Crystal & System & Functional & Remark & Result \\
\hline
BuPO3H2 adsorbed on Mo(110), with half a layer of O in threefold hollows (2×1) & coverage 0.55 per nm², intact & r²SCAN+rVV10 & at best metastable, as a reacted form is lower in r2SCAN+rVV10 & length of the shortest adsorbate-to-surface O-Mo bond 2.18 Å; shortest H-bond length, O-H···O, measured from the adsorbate's H to the acceptor O 1.61 Å; largest Δr(P–O) upon adsorption 0.088 Å; largest Δr(O–H) upon adsorption 0.054 Å; largest Δr(P–C) upon adsorption -0.014 Å \\
OH adsorbed at the bare (001) face of β-Mo$_{2}$N & coverage 0.69 per nm², intact & RPBE & the surface is metastable, as it has a lower form & length of the shortest adsorbate-to-surface O-Mo bond 1.98 Å \\